rev-vdW-DF2 run on reaction NiH(tmeda)Cl* → Ni(tmeda)Cl* + H* on Ni(111), tmeda: tetramethylethylenediamine finished: transition-state Ni–H bond length for the bond being broken = 2.03 angstrom, imaginary frequency of the transition state (magnitude, rigid slab) = 493 cm^-1, q_Bader(ads) at the TS = -0.04 e, zero-point energy correction to the forward activation energy = -0.01 eV